Computed values

Calculations on the gas-phase reaction Hf(MeCp)Et3 → Hf(MeCp)HEt2 + C2H4 with transition-state theory on ωB97M(2)//ωB97M-V (remark: not checked against measurements; the saddle lies below the separated products) yield a log10 of the high-pressure rate constant in s⁻¹ (200 °C) of -0.3, a log10 of the high-pressure rate constant in s⁻¹ (300 °C) of 1.9 and a log10 of the high-pressure rate constant in s⁻¹ (400 °C) of 3.4.
Calculations on the Pd(OH) + O⁻ channel of DEA to gaseous PdO(OH) with B2GP-PLYP-D3(BJ)//ωB97X-D3(BJ) (remark: not checked against measurements) yield a thermochemical threshold energy at 0 K of 1.16 eV.
Calculations on a Ga atom (bonded to 5 O at 1.87 to 1.98 Å) (the lower in coupling of 2 such) in am-Ga2O3 (non-defective cell, melt-quench realization 4) with DFT-r2SCAN (remark: such values missed their lab check; a learned potential made the glass; the sign means little, as η is near 1) yield a quadrupole coupling C_Q of ⁷¹Ga of -9.7 MHz and a field-gradient asymmetry η of 0.94.
With r2SCAN+rVV10, we obtain for an O atom (bonded to C, and to Ru of the surface) of intact adsorbed EtCOOH on adsorbate-free Ru(0001) (adsorption density 0.99 nm⁻²) a bond length O-C of 1.24 Å, a bond length O-Ru (to the surface) of 2.14 Å and a height above the adsorbate-free surface's top heavy atom of 2.1 Å.
With rev-vdW-DF2, we obtain for an adatom of H on free-standing monolayer 1T-HfSe2 (remark: depends on the cell's size; not checked against measurements) a formation energy when neutral (from H2 gas) of 1.01 eV.
With r2SCAN-D4//ωB97X-D3(BJ), we obtain for gaseous Al(iPr)Cl (name: chloro(isopropyl)aluminium) (remark: not checked against measurements) a vertical ionization energy of 7.53 eV, a vertical electron affinity of 1.00 eV, an adiabatic electron affinity of 1.37 eV and an anion vertical detachment energy of 1.66 eV.
With r2SCAN+rVV10, we obtain for vacancy-compensated Sc-doped Pca2₁ ZrO2, Sc on 6.25% of cation sites and vacancies on 1.56% of O sites ((001) film under -1% biaxial strain, one quasirandom Zr30Sc2O63 supercell, lowest of the unconstrained polarization-reversal paths found, 32 f.u. reversed) a volume per cation site (at the transition state) of 33.50 Å³ and a calculated band gap (at the transition state) of 3.95 eV.
Calculations on one H2 molecule in Si44O66 model of amorphous SiOₓ with x = 1.5 (at the bottleneck of one simulation cell, within a ring of 6 Si and 6 O, centered 2.23 Å from the nearest atom of the unperturbed glass, shortest contact H···O 2.46 Å) with rev-vdW-DF2 on r2SCAN+rVV10 geometries (remark: not checked against measurements; the glass is a bond-switching model) yield a barrier to permeation (highest point of the easiest path through the glass, relative to the free gas) of 0.35 eV and a barrier to diffusion (highest point of the easiest path through the glass, relative to the lowest site) of 0.50 eV.
Calculations on an N dangling bond (backed by two Si) (charge +1; 0.2 Å into the Si from the interface; nearest its centre are N at 0.0 Å, Si at 1.7 Å and Si at 1.7 Å) in a stack of nitrided SiO2 on Si(110) with PBEsol on HSE06 geometries (remark: atoms' shifts narrowly missed their lab check; one small model of the interface; the defect has rebonded away from its first site) yield an initial-state O 1s binding-energy shift caused by the defect (one atom 2.8 Å from the defect's centre, the higher in value of 2 sorts there) of 0.61 eV, an initial-state Si 2p binding-energy shift caused by the defect (one atom 3.0 Å from the defect's centre) of 0.32 eV, an initial-state Si 2p binding-energy shift caused by the defect (one atom 3.4 Å from the defect's centre) of 0.50 eV, an initial-state Si 2p binding-energy shift caused by the defect (one atom 3.6 Å from the defect's centre) of 0.50 eV, an initial-state O 1s binding-energy shift caused by the defect (one atom 3.6 Å from the defect's centre) of 0.45 eV and an initial-state Si 2p binding-energy shift caused by the defect (one atom 3.7 Å from the defect's centre) of 0.74 eV.
With PBE0-D3(BJ)//ωB97X-D3(BJ), we obtain for the F-loss channel forming GaCl2⁻ in DEA to gaseous GaFCl2 (remark: not checked against measurements) a thermochemical threshold energy at 0 K of 2.02 eV.
Calculations on the surface reaction CH2CH(a) → CH2(a) + CH(a) on Si-terminated MnP-structured RhSi(011) (axes b < a < c) with harmonic transition-state theory on rev-vdW-DF2 (remark: this method missed its lab check on barriers) yield a log10 of the forward rate constant in s⁻¹ (200 °C) of -4.4, a log10 of the forward rate constant in s⁻¹ (300 °C) of -1.6, a log10 of the forward rate constant in s⁻¹ (400 °C) of 0.3 and a log10 of the backward rate constant in s⁻¹ (300 °C, per site at unit coverages) of 6.8.
Calculations on the gas-phase reaction Ti(OMe)3(OiPr) → Ti(OMe)3 + OiPr with a collision-limit estimate on CCSD(T)//PBE0-D3(BJ) (remark: not checked against measurements) yield a log10 of an upper bound on the high-pressure rate constant in s⁻¹ (200 °C) of -24.3, a log10 of an upper bound on the high-pressure rate constant in s⁻¹ (300 °C) of -16.3 and a log10 of an upper bound on the high-pressure rate constant in s⁻¹ (400 °C) of -10.7.
Calculations on fluorine replacing oxygen in rutile (TiO2) (charge 0, spin 1/2, about Cs symmetry, nucleus: Ti with 6 O at 1.91 to 2.03 Å, 3.54 Å from the atom with the most spin) with DFT-HSE06 (remark: hardly checked against measurements for such a metal; the orbital term is left out, and may be large) yield an axial ⁴⁷Ti hyperfine coupling b (A∥ = a + 2b) of -0.43 MHz.
With DFT-PBEsol, we obtain for the asymmetric 48.9° grain boundary (1 -4 0)/(-10 -2 7) (Σ51) in fluorite CoSi2 (remark: not checked against measurements) a grain boundary energy of 1.36 J/m².
Calculations on a Zn atom (bonded to 5 O at 1.99 to 2.16 Å) in amorphous oxide of In and Zn in the atomic ratio 1:3 (non-defective cell, melt-quench realization 4) with HSE06 on r2SCAN geometries (remark: such values missed their lab check; a learned potential made the glass; the sign means little, as η is near 1) yield a quadrupole coupling C_Q of ⁶⁷Zn of -15.7 MHz.
With r2SCAN ΔSCF on r2SCAN+rVV10 geometries, we obtain for a Zr atom (bonded to 4 N, and to 2 O of the surface) of intact adsorbed Zr(NMe2)4 on amorphous SiO2 with 4.1 OH per nm² (coverage 0.69 per nm²) (remark: its lab check passed, but had no case like this; one small patch, and a learned potential made the glass; the surface is metastable, as it has a lower form; its calibration, in a metal, may not carry over; at best metastable, as a reacted form is lower; less sure for a transition metal in a compound) a core-level Zr 3d5/2 binding energy (from the vacuum level of the adsorbate-free surface, calibrated to one measured line) of 185.75 eV.
With harmonic transition-state theory on RPBE//rev-vdW-DF2, we obtain for the elementary step *SiH3OC(CH3)(CHC(CH3)(O)) → *acac + *SiH3 over RuSi(110) (CsCl-type, Ru/Si-terminated) (acac: acetylacetonate) (remark: a lower, chelated state may have been missed; it probably has a faster way to split) a log10 of the forward rate constant in s⁻¹ (200 °C) of 3.3, a log10 of the forward rate constant in s⁻¹ (300 °C) of 5.0 and a log10 of the forward rate constant in s⁻¹ (400 °C) of 6.2.
Calculations on the reaction O-H* + BCl3 → O-BCl2* + HCl on amorphous Al2O3 film surface with an areal OH density of 7.2/nm² (lateral cell area: 1.11 nm²) with HSE06-D3(BJ)//r2SCAN+rVV10 (remark: not checked against measurements; one patch of a glass that a learned potential made; the slab has a lower form) yield a reaction energy (from the separated reactants to the separated products, with the surface annealed) of -1.28 eV.
Calculations on AgMo6S8 (space group R-3) (r2SCAN structure) with r2SCAN + Boltzmann transport with a constant mean free path (remark: not checked against measurements) yield a transverse orbital magnetoresistance Δρ/ρ (averaged over three axes, with field times mean free path at 100 T nm) of 2.4 %, a transverse orbital magnetoresistance Δρ/ρ (averaged over three axes, with field times mean free path at 1000 T nm) of 48 %, a longitudinal orbital magnetoresistance Δρ/ρ (averaged over three axes, with field times mean free path at 100 T nm) of 1.5 % and a longitudinal orbital magnetoresistance Δρ/ρ (averaged over three axes, with field times mean free path at 1000 T nm) of 27 %.
Calculations on P21/c ZrO2 with N substituting on 3.12% of anion sites, charge-balanced by O vacancies at 1.56% site concentration (epitaxially matched to polar-phase (001) at -2% in-plane biaxial strain, oriented to minimize its own energy, Zr32O61N2 cell) with DFT-r2SCAN (remark: not checked against measurements) yield a shortest edge of the pseudocubic cell of 4.973 Å, a middle edge of the pseudocubic cell of 5.176 Å and a longest edge of the pseudocubic cell of 5.409 Å.
With RPBE//rev-vdW-DF2, we obtain for the reaction Ti(CH3CH(CH3)O)(NH3)* → Ti(CH3CH(CH3)O)* + NH3* on N/Ti-terminated TiN(100) an activation barrier from the adsorbed reactant of 0.72 eV.
Calculations on an O atom (bonded to 1 Si at 1.60 Å and 1 Ti at 1.88 Å with an angle of 142°; 1.9 Å into the amorphous SiO2 from the electrode's outer plane) in a stack of sandwich of non-crystalline SiO2 between TiN(001) slabs (oxygen content raised by 1.7 atoms per nm²) with PBEsol ΔSCF on r2SCAN geometries (remark: atoms' shifts narrowly missed their lab check; one small model of the interface; the shift's zero is unsure by a few tenths of an eV) yield a core-level O 1s binding-energy shift (relative to the mean line 3 to 5.5 Å from the metal in the amorphous SiO2) of -2.10 eV, an initial-state part of the O 1s shift (relative to the mean line 3 to 5.5 Å from the metal in the amorphous SiO2) of -0.83 eV and a final-state (screening) part of the O 1s shift (relative to the mean line 3 to 5.5 Å from the metal in the amorphous SiO2) of -1.27 eV.
Calculations on an arsenic interstitial in YAG (Y3Al5O12) with DFT-HSE06 (remark: the guest may have taken a host atom's site; this charge state isn't settled) yield a distance from the As atom to its nearest neighbour, Al (charge -3) of 2.27 Å.
Calculations on Mg on Zn's site next to Na on Zn's site in wurtzite ZnO (space group P63mc) (charge -1, atom: O with 1 Mg at 1.91 Å, 2 Zn at 1.91 Å and 1 Na at 2.18 Å, 1.9 Å from the defect) with HSE06 ΔSCF on r2SCAN geometries (remark: such values missed their lab check) yield a core-level O 1s binding-energy shift (relative to the perfect crystal) of -1.26 eV.